Simulation summary

* monoclinic InGaZnO₄ [P2/m], N substitutional on O neighboring a N substitutional on O (N_O–N_O), Ga and Zn ordered in rows, charge +1, Ci but nearly C2h symmetry, atom: one of the defect's two N, with 1 N, 1 Ga and 2 Zn as neighbours: r²SCAN (remark: the defect has a further local mode, which wasn't calculated) single-atom (Einstein) wavenumber (stiffest axis, with all other atoms held) 789 cm-1, single-atom (Einstein) wavenumber (middle axis, with all other atoms held) 636 cm-1, single-atom (Einstein) wavenumber (softest axis, with all other atoms held) 352 cm-1
* gas-phase reaction TaI5 + H2 → TaHI4 + HI: PBE0-D3(BJ) (remark: not checked against measurements; the saddle lies below the separated products) activation enthalpy at 298 K (one step, from separated reactants) 78.7 kJ/mol, activation entropy at 298 K and 1 bar (one step, from separated reactants) -120 J/(mol K)
* inward O diffusion at Ir(111), the most weakly bound atom of an adsorbed layer of 5.2 O atoms/nm² (3 per cell), with the others left on the surface, from its most stable site on the surface to that up to 2.15 Å deep: r2SCAN+rVV10 on rescaled rev-vdW-DF2 geometries (remark: not checked against measurements) overall barrier (without zero-point energy) 3.14 eV
* polar o-Hf₀.₅Zr₀.₅O₂ with 6.25% of the cations replaced by Ge, (001) film at 0% biaxial strain, one quasi-random Hf15Zr15Ge2O64 cell, single domain, axis 1 the long one and 3 along the polarization as counted from fluorite: r2SCAN+rVV10 (remark: not checked against measurements) piezoelectric constant e33 -1.77 C/m², piezoelectric constant e31 -2.44 C/m², piezoelectric constant e32 -1.86 C/m², piezoelectric constant e15 -0.44 C/m², piezoelectric constant e24 0.78 C/m²
* amorphous SiOCN with 11 at.% H (Si₄₀O₄₀N₁₈C₁₀H₁₄ model), reaction Si-O + NH3 → Si-NH2 + H-O of one molecule with one Si-O bond, mean over 3 typical bonds: r2SCAN+rVV10 (remark: this method missed its lab check on reaction energies; the glass is a bond-switching model; at some sites the attacked bond doesn't fully break) reaction energy (from the free gas and the empty glass, negative if favourable) 1.59 eV
* the reaction HF* + O* → OH* + F* on Mo(110): harmonic transition-state theory on r2SCAN+rVV10//rev-vdW-DF2 (remark: the same calculation in rev-vdW-DF2 missed its lab check on barriers) log10 of the forward rate constant in s⁻¹ (200 °C, per site at unit coverages) 12.6, log10 of the forward rate constant in s⁻¹ (300 °C, per site at unit coverages) 12.4, log10 of the forward rate constant in s⁻¹ (400 °C, per site at unit coverages) 12.3, log10 of the backward rate constant in s⁻¹ (300 °C, per site at unit coverages) 7.9
* sodium atom replacing tungsten in a free-standing 2H-WSe₂ monolayer: HSE06 (remark: such values missed their lab check) transition level above valence band (+1/0) 0.16 eV, transition level below conduction band (+1/0) 1.92 eV, transition level relative to the vacuum level (+1/0) -5.32 eV, transition level above valence band (0/-1) 1.00 eV, transition level below conduction band (0/-1) 1.07 eV, transition level relative to the vacuum level (0/-1) -4.47 eV
* layer of NH₂ adsorbed on the scandium/silicon-terminated (010) facet of ScSi (indexed with c < a < b), 1.16 nm² cell: r2SCAN+rVV10//rev-vdW-DF2 (remark: not checked against measurements; the surface itself rearranges; lies above a mixture of thinner and denser layers in rev-vdW-DF2) mean formation energy per adsorbate (11.2 per nm², against NH3(g) and H2(g)) -0.81 eV
* antipolar orthorhombic (Pbca) ZrO₂ doped with 6.25 cat.% Gd, charge-compensated by oxygen vacancies on 1.56% of the O sites, clamped to the polar phase's (111) plane at +3% biaxial strain, in its own lowest orientation, one quasi-random Zr30Gd2O63 cell: HSE06 on r2SCAN+rVV10 geometries (remark: not checked against measurements; 4f levels left out) theoretical band gap (counting any defect levels) 5.25 eV
* breakup of surface-bound CH₄ into surface-bound CH₃ and H fragments on (021)-oriented, Si-terminated C49 TiSi₂ (crystal axes chosen so that a < c < b): harmonic transition-state theory on RPBE//rev-vdW-DF2 (remark: the barrier may be too low, as DFT didn't follow the whole path) log10 of the forward rate constant in s⁻¹ (200 °C) -7.7, log10 of the forward rate constant in s⁻¹ (300 °C) -4.7, log10 of the forward rate constant in s⁻¹ (400 °C) -2.6, log10 of the backward rate constant in s⁻¹ (300 °C, per site at unit coverages) -3.5, log10 of the reaction probability per collision from the gas (300 °C) -17.8
* reaction Ru(cod)(CO)3* → Ru(CO)3* + cod* on Ru(0001), cod: 1,5-cyclooctadiene: optB88-vdW//rev-vdW-DF2 (remark: the same calculation in rev-vdW-DF2 missed its lab check) energy of the transition state relative to the gas-phase reactant -1.71 eV
* reaction BF(OH)(g) + e⁻ → B(OH)(g) + F⁻(g): PBE0-D3(BJ)//ωB97X-D3(BJ) (remark: not checked against measurements) thermochemical threshold energy at 0 K 2.03 eV
* amorphous Ga₂O₃, Ga atom (bonded to 5 O; 3.36 Å from the defect) at an O vacancy holding two H (charge 0; as two H on metals; the missing O was bonded to 4 Ga; nearest metals Ga at 1.8 Å, Ga at 2.1 Å, Ga at 2.2 Å, Ga at 2.3 Å and Ga at 3.2 Å): r²SCAN (remark: such values missed their lab check; a learned potential made the glass) quadrupole coupling C_Q of ⁷¹Ga -15.5 MHz, field-gradient asymmetry η 0.12
* a-Si₄O₅N₂, one HF molecule, at one cell's bottleneck, in a ring of 8 Si, 3 N and 5 O atoms, centred 1.91 Å from the nearest atom of the undisturbed glass, closest contact H to O 1.80 Å: transition-state theory on r2SCAN+rVV10 (remark: not checked against measurements; a learned potential made the glass; may hold only below about 10^3 Pa; for the intact gas, which may also react with the glass; uncertain by an order of magnitude or more; a real film may be far more permeable) log10 of the permeability in mol/(m s Pa) (that cell's, dilute gas, 25 °C) -25.7
* ZnF₂(110) carrying one additional ZnF₂ formula unit, reaction Zn* + F* + Al(CH3)3(g) → Zn(CH3)* + AlF(CH3)2(g) at the added Zn atom (originally bonded to 5 F), 1.65 nm² cell: HSE06-D3(BJ)//r2SCAN+rVV10 (remark: not checked against measurements) reaction energy of the ligand's uptake -0.94 eV
* gas-phase reaction SiH3Br → SiHBr + H2: transition-state theory on CCSD(T)//PBE0-D3(BJ) with Lindemann falloff (remark: the same calculation in ωB97M-V missed its lab check on main-group rates) log10 of the rate constant in s⁻¹ (300 °C, in 100 Pa of N2) -11.0
* tetragonal (P42/nmc) phase of ZrO₂ doped with Yb on 6.25% of cation sites, with 1.56% of the O sites vacant for charge compensation, stress-free, one quasi-random Zr30Yb2O63 cell: r²SCAN (remark: not checked against measurements) mean optical permittivity 5.01
* gas-phase reaction W(CO)5(NH3) → W(CO)4(NH3) + CO: a collision-limit estimate on PBE0-D3(BJ) (remark: not checked against measurements) log10 of an upper bound on the high-pressure rate constant in s⁻¹ (200 °C) -1.3, log10 of an upper bound on the high-pressure rate constant in s⁻¹ (300 °C) 2.3, log10 of an upper bound on the high-pressure rate constant in s⁻¹ (400 °C) 4.8
* gas-phase ion-pair formation e⁻ + SiMe2(OSiMe3) → SiMe2⁺ + OSiMe3⁻ + e⁻: CCSD(T)//ωB97X-D3(BJ) (remark: not checked against measurements) thermochemical threshold energy at 0 K 9.41 eV
* isolated neutral He–Cd atom pair, lowest electronic state found, spin-unrestricted: scalar-relativistic Hartree-Fock (remark: unlike r2SCAN's) net number of unpaired spins (0.35 Å apart) 2, net number of unpaired spins (0.4 Å apart) 2, net number of unpaired spins (0.45 Å apart) 2, net number of unpaired spins (0.5 Å apart) 2, net number of unpaired spins (0.6 Å apart) 2, net number of unpaired spins (0.7 Å apart) 2
* O-deficient, Tm-doped monoclinic HfO₂ (P21/c), 12.5% of cation sites holding Tm and 3.12% of O sites empty for charge neutrality, stress-free, one quasi-random Hf28Tm4O62 cell: r2SCAN+rVV10 mean Bader charge of Tm 2.21 e, mean Bader charge of Hf 2.71 e, mean Bader charge of O -1.37 e
* In-Ga-Zn oxide (amorphous, 3:1:2 metal atomic ratio), H atom (of a hydroxyl; nearest O at 1.046 and 1.45 Å; its O has Zn at 1.94 Å (which has 4 O), In at 2.13 Å (6 O), In at 2.31 Å (5 O)) at interstitial H (charge +1; as a hydroxyl; nearest metals Zn at 2.3 Å, Zn at 2.4 Å, In at 2.6 Å, In at 2.6 Å and In at 2.8 Å): HSE06 on r2SCAN geometries (remark: such values missed their lab check, which had only other elements; a learned potential made the glass) quadrupole coupling C_Q of ²H 0.104 MHz, field-gradient asymmetry η 0.07
* adsorbed NH₂ on the (111) surface of platinum, 1.29 nm² cell: RPBE//rev-vdW-DF2 mean formation energy per adsorbate (11.7 per nm², against NH3(g) and H2(g)) 1.02 eV
* H-covered Si(111), reaction BCl3(g) + H* → BCl2* + HCl(g) (exchange with a surface group; the two bonds swap partners) at a surface Si atom, 1.15 nm² cell: rev-vdW-DF2//r2SCAN+rVV10 (remark: not checked against measurements) adsorption energy before reaction (negative if bound) -0.28 eV, reaction energy (from the separated reactants to the separated products) 0.54 eV, reaction energy (from the separated reactants to the adsorbed products, before desorption) 0.38 eV, desorption energy of the gaseous product 0.17 eV